Calculated properties

Compound & Space group & System & Functional & Remark & Result \\
\hline
Mo5 Nb1 Zr2 & C2/m & - & PBEsol & - & atomic volume 16.7 Å^3/atom \\
MgHfO3 & C2/m & - & WC & - & theoretical energy band gap 3.06 eV \\
rhodium dioxide (RhO2) & R-3m & - & r²SCAN+D3(BJ) & - & atomic volume 11.4 Å^3/atom \\
Mg2 S3 Zn1 & Cc & using the Mg2ZnSe3 cell parameters & HSE06 & without LO-TO splitting & highest-frequency Γ mode without LO–TO splitting 278 1/cm \\
Cd1 Hg5 S4 Te2 & P3m1 & +3% [11-20] uniaxial strain, lateral dimensions fixed & r2SCAN & - & frequency of the lowest Γ-point optical mode (negative values denote imaginary frequencies) 15.21 1/cm \\
Au1 In1 Pd2 & P4mm & - & r2SCAN & - & E_f -0.32 eV atom⁻¹ \\
Au2 Hf1 Sr1 & P4/mmm & - & HISS & - & bulk modulus K 82 GPa \\
L12 Pt3Ag & - & (001) in-plane biaxial strain of +2.4% & r2SCAN & - & DOS within ~0.2 eV of E_F 0.867 states/eV per atom; Fermi velocity averaged over the Fermi surface 4.330 10⁵ m/s; average in-plane stress (tensile positive) 3.410 GPa \\
Ag1 Sn1 Zr1 & I4mm & - & OFR2 & - & E_f -0.13 eV atom⁻¹ \\
Al6 As1 N2 P3 & P3m1 & - & PET-MAD-S 1.6 (machine-learned potential) & - & E_f -0.68 eV atom⁻¹ \\
Pb5SeTe4 & R-3m & - & HSE06 & - & theoretical energy band gap 1.09 eV \\
Ge1 Ti1 & P213 & - & PBEsol+SOC & - & DOS within ~0.2 eV of E_F 0.974 states/eV per atom \\
Bi1 Li1 Rb2 & Cmcm & (001) in-plane biaxial strain of -1% & vdW-DF-C09 & - & ΔE vs. the undeformed cell 0.765 meV atom⁻¹; average in-plane stress (tensile positive) -0.317 GPa \\
H6 In1 Li1 Ru1 & P312 & - & r2SCAN & - & atomic volume 9.9 Å^3/atom \\
sudovikovite (platinum diselenide) & - & under +1.5% shear between [11-20] and [0001] & optB88-vdW & - & DOS within ~0.2 eV of E_F 0.193 states/eV per atom; Fermi velocity averaged over the Fermi surface 3.502 10⁵ m/s; ΔE vs. the undeformed cell 0.337 meV atom⁻¹; shear stress τ 0.318 GPa \\
half-Heusler HfPdSn & - & (111) in-plane biaxial strain of -2.4% & revM11 & - & theoretical lowest direct band-gap energy E_dir 5.788 eV \\
Nb2CSi & P63/mmc & - & mBEEF & - & theoretical energy band gap 0.00 eV \\
Co2 Pt1 Ti1 & P4/mmm & - & HSE06 & doubtful: it includes the strain energy of another functional's geometry & E_f -0.63 eV atom⁻¹ \\
Al2 Mg1 Pd1 Pt2 Zr3 & Amm2 & - & PET-OMat-S (machine-learned potential) & - & E_f -0.87 eV atom⁻¹ \\
Cu1 La1 & P63/mmc & using the LaIr cell parameters & HSE06 & - & theoretical energy band gap 0.00 eV \\
Na2 Rb1 S3 Sb1 Se1 & Cm & - & r2SCAN & - & atomic volume 29.0 Å^3/atom \\
Bi2 Cd1 Ge1 & I-42d & using the CdPbBi2 cell parameters & LDA & - & theoretical energy band gap 0.00 eV \\
Ge1 Pd4 & Cmmm & - & PBEsol & without LO-TO splitting & highest-frequency Γ mode without LO–TO splitting 249 1/cm \\
C1 N2 Nb2 V1 & I4/mmm & - & LDA & - & theoretical energy band gap 0.00 eV \\
SnGe3C2 & P3m1 & +0.8% biaxial strain in the (0001) plane & PBEsol & - & frequency of the lowest Γ-point optical mode (negative values denote imaginary frequencies) 66.33 1/cm \\
ordered In0.4Al0.6As0.4Sb0.6 & R3m & (0001) biaxial strain, ε_∥ = -4.5%, ε_⊥ = 0 & r²SCANh & - & theoretical energy band gap 1.40 eV \\
ordered Sn0.2Ge0.6Si0.2 & Imm2 & - & PBEsol & - & bulk modulus K 64 GPa \\
Zr3WN4 & Pmm2 & - & HSE06 & doubtful: it includes the strain energy of another functional's geometry & E_f -1.34 eV atom⁻¹ \\
Ag2 In1 Zn1 & Cmmm & - & revTPSS & doubtful: it includes the strain energy of another functional's geometry & E_f 0.01 eV atom⁻¹ \\
Ir2 Nb3 V3 & R32 & - & r2SCAN & - & DOS within ~0.4 eV of E_F 0.768 states/eV per atom; highest Γ-point phonon frequency of the simulation cell 327.2 1/cm; energy of mixing ΔE_mix (reference states: Nb3Ir and V3Ir, both in space group Pm-3n) 48.35 meV atom⁻¹ \\
C2 Ga2 Mo3 V1 & P3m1 & - & PBEsol & - & E_f -0.30 eV atom⁻¹ \\
Pb2 Se2 Te1 Zn1 & P-3m1 & - & PET-MAD-S 1.6 (machine-learned potential) & - & E_f -0.51 eV atom⁻¹ \\